Q: What does r2SCAN meta-GGA give for PdV₄S₈ (palladium vanadium sulfide) in P6₃/mmc?
A: The Drude plasma energy ħΩ_p is 1.68 eV, the RMS Fermi velocity is 1.98 ×10⁵ m/s, the ρλ is 36.7 ×10⁻¹⁶ Ω m², the min. plasma freq. is 1.27 eV, the highest plasma frequency ωp in any direction is 2.28 eV and the figure of merit ρλ along the optimal transport axis is 22.5 ×10⁻¹⁶ Ω m².

Task: estimate the r2SCAN meta-GGA result for CaNb2O6 in C2/m.
Answer: single-crystal elastic constant C46 12.9 GPa

Q: What does r²SCAN+U+rVV10 give for RbLiCrCl₆ (rubidium lithium chromium chloride) in C2?
A: The effective mass of holes at 4° to the bc-plane normal is 2.6 m_e, the hole effective mass along the b axis is 11 m_e and the effective mass of holes at 4° to the c-axis is 32 m_e.

Q: What does r²SCAN+rVV10 give for GeTeBr in C2/m?
A: The electric field gradient (EFG) Vzz at bromine nuclei is 41.4 ×10²¹ V/m², the asymmetry parameter η of the Br EFG tensor is 0.05, the size of the Br NMR quadrupolar coupling CQ is 309 MHz and the frequency of the uppermost Br NQR line is 154 MHz.

Task: estimate the r2SCAN meta-GGA result for intermetallic ZrTiPt in Amm2.
Answer: mean Bader effective charge QB of Zr 1.27 e, mean Bader effective charge QB of Ti 0.57 e and mean Bader effective charge QB of Pt -1.84 e

Q: What does r2SCAN meta-GGA give for intermetallic Ca₃Zn₈In₃ in Immm?
A: The 450 nm reflectance is 69 %, the 550 nm reflectance is 72 %, the 633 nm reflectance is 71 % and the 650 nm reflectance is 71 %.

Task: estimate the r²SCAN+rVV10 result for TlErTe₂ (thallium erbium telluride) in R3̄m.
Answer: Te 5p orbital occupancy per atom 4.5 and occupied Te 5p band center relative to the valence band maximum -2.87 eV

Q: What does r2SCAN meta-GGA give for intermetallic YNi₂Ga₂ in I4/mmm?
A: The hyperbolic window width is 0.00 eV and the avg. Im ε_inter for λ from 800 to 2500 nm is 33.

Q: What does r²SCAN+U give for BiMnIrO6 in P42nm?
A: The calculated bandgap is 0.00 eV.

Q: What does r2SCAN meta-GGA give for intermetallic NiIr₃ in R3̄m?
A: The unscreened Drude plasma energy is 7.99 eV, the minimum unscreened ħω_p over polarizations is 7.31 eV, the negative of the ratio of the real to the imaginary part of the permittivity at 633 nm is 0.77, the solar absorptance αs (opaque) is 21 %, the luminous transmittance T_lum for a 10 nm thin film is 12 % and the hyperbolic window width is 0.00 eV.

Q: What does r²SCAN+rVV10 shifted to the HSE06 gap give for K₂UNp₂S₆ (potassium uranium neptunium sulfide) in C2/m?
A: The long-wavelength refractive index is 2.27, the electronic part of the relative permittivity (εel) is 5.13, the refractive index n (λ = 589 nm) is 2.67, the static electronic birefringence is 0.426, the birefringence Δn at 589 nm is 1.001 and the direct-transition absorption onset at α = 1 × 10⁴ cm⁻¹ is 2.16 eV.

Task: estimate the r2SCAN meta-GGA result for LaMgPdSn2 in I-4m2.
Answer: avg. Im ε_inter for λ from 800 to 2500 nm 27

Task: estimate the r²SCAN+rVV10 result for C₁₂H₂₄CdCl₆N₄O₂ in P1̄.
Answer: E_above_hull 133 meV atom⁻¹, E_coh per atom 4.19 eV/atom and density 1.89 g/cc

Q: What does r²SCAN shifted to the HSE06 gap give for Sc₂O₂Se in P6₃/mmc?
A: The calculated absorption onset relative to the band gap is 0.79 eV, the direct-transition absorption onset at α = 10 × 10⁴ cm⁻¹ is 3.24 eV, the α_dir(589 nm) is 0.00 per μm and the ideal solar cell efficiency for a 0.5 μm thick absorber with direct absorption only is 3.6 %.

Q: What does r2SCAN meta-GGA give for MoMn₂GeN in P4/mmm?
A: The Mo 4d contribution to N(EF) in states per eV per Mo atom is 1.09, the Mn 3d contribution to N(EF) in states per eV per Mn atom is 0.51, the Ge 4s contribution to N(EF) in states per eV per Ge atom is 0.067, the Ge 4p contribution to N(EF) in states per eV per Ge atom is 0.29 and the N 2p contribution to N(EF) in states per eV per N atom is 0.086.

Task: estimate the r2SCAN meta-GGA result for Sr₂MgReO₆ (strontium magnesium rhenium oxide) in C2/m.
Answer: volume dependence of the magnetic moment, ∂ln m/∂ln V 0.07 and bulk modulus 146 GPa

Task: estimate the r2SCAN meta-GGA result for Ba₃(BO₃)As in P6₃/mmc.
Answer: bulk modulus K 49 GPa

Q: What does r²SCAN+rVV10 give for BaAg6Cl12 in R-3?
A: The Drude plasma energy ħΩ_p is 1.39 eV, the RMS Fermi velocity is 1.67 ×10⁵ m/s, the ρλ is 45.1 ×10⁻¹⁶ Ω m², the min. plasma freq. is 1.06 eV, the highest plasma frequency ωp in any direction is 1.53 eV and the figure of merit ρλ along the optimal transport axis is 38.1 ×10⁻¹⁶ Ω m².

Q: What does r2SCAN meta-GGA give for CsRb₂OsO₄ (cesium rubidium osmium oxide) in I4̄m2?
A: The density is 5.46 g/cc.

Task: estimate the r²SCAN+rVV10 result for La₈Sb₄AsTe₃ in R3̄m.
Answer: calculated fundamental gap including spin–orbit effects 0.00 eV

Q: What does HSE06 hybrid DFT give for intermetallic HfCr₆Ga₆ in Imm2?
A: The calculated bandgap is 0.00 eV.

Q: What does r²SCAN+rVV10 give for Sr₂OIF in Cmme?
A: The K/G is 2.03, the longitudinal sound velocity is 3.43 km/s, the vt is 1.87 km/s, the Debye-averaged speed of sound is 2.09 km/s, the Debye temperature is 215 K and the lower limit of lattice thermal conductivity is 0.48 W m⁻¹ K⁻¹.

Q: What does r2SCAN meta-GGA give for Ba2OsH6 in Fm-3m?
A: The atomic volume is 14.5 A^3/atom.

Q: What does r2SCAN meta-GGA give for intermetallic FePdCu in P2₁/m?
A: The Fermi-level density of states is 0.44 per eV per atom.

Task: estimate the r2SCAN meta-GGA result for intermetallic ScMgIr in P6̄2m.
Answer: calculated bandgap 0.00 eV

Task: estimate the r2SCAN meta-GGA result for intermetallic MgAg₄Ga₂ in Fddd.
Answer: unscreened Drude plasma energy 5.30 eV, minimum unscreened ħω_p over polarizations 4.93 eV, lowest-energy plasmon 9.65 eV, negative of the ratio of the real to the imaginary part of the permittivity at 633 nm 0.73, solar absorptance αs (opaque) 26 % and luminous transmittance T_lum for a 10 nm thin film 17 %

Task: estimate the r²SCAN+U shifted to the HSE06 gap result for Rb₃V₃O₈ (rubidium vanadium oxide) in P3̄m1.
Answer: refractive index perpendicular to the c axis at 589 nm 2.02 and c-axis refractive index at 589 nm 1.99

Task: estimate the r²SCAN+U+rVV10 result for Rb₆Mn₂CrCl₁₂ (rubidium manganese chromium chloride) in I4/mmm.
Answer: mean Bader effective charge QB of Rb 0.87 e, mean Bader effective charge QB of Mn 1.46 e, mean Bader effective charge QB of Cr 1.38 e and mean Bader effective charge QB of Cl -0.79 e

Q: What does r2SCAN meta-GGA give for AgBi5Nb4O18 in Cm?
A: The average Bader volume of Ag is 16.3 Å^3, the average Bader volume of Bi is 18.5 Å^3, the average Bader volume of Nb is 9.2 Å^3 and the average Bader volume of O is 13.2 Å^3.

Task: estimate the r2SCAN meta-GGA result for intermetallic Mn₂Cu₅Au₅ in C2/m.
Answer: shortest Cu–Cu distance 2.59 Å, closest Cu–Au contact distance 2.65 Å, closest Mn–Cu contact distance 2.70 Å and closest Mn–Au contact distance 2.71 Å

Task: estimate the r²SCAN+rVV10 result for Cs4Rb3KBr8 in R-3m.
Answer: VB1–VB2 splitting 0.00 eV

Task: estimate the r2SCAN meta-GGA result for intermetallic Ca₂MgGa₂ in C2/m.
Answer: shortest Ga–Ga distance 2.54 Å, closest Mg–Ga contact distance 2.76 Å and closest Ca–Ga contact distance 3.16 Å